Pd2CoSn4 (space group C2/m), +1.5% biaxial strain in the (001) plane; PET-MAD-S 1.6 (machine-learned potential); volume 20.1 Å³/atom
Br1 F2 Na1 (space group No. 166), at p = 5 GPa; DFT (LDA); mean electron effective mass 0.71 m_e